DFT results

hydrogen interstitial (H_i) in amorphous In-Ge oxide with In:Ge = 5:1, q = +1, O–H group with O–In = 2.25, 2.29, 2.35 Å and H···O = 1.54 Å to the next O by DFT (r2SCAN) (remark: a learned potential made the glass; this method's wavenumbers just missed their lab check) → O-H stretching frequency in the harmonic approximation 2534 cm⁻¹, R_O-H 1.027 angstrom, Bader charge on H 0.63 e
interstitial H in non-crystalline SnO2, -1 charge, hydroxyl H on an O linked to Sn at 2.05, 2.25 Å, next O at 1.57 Å from H by DFT (r2SCAN) (remark: a learned potential made the glass; this method's wavenumbers just missed their lab check) → O-H stretching frequency in the harmonic approximation 2815 cm⁻¹, R_O-H 1.010 angstrom, Bader charge on H 0.64 e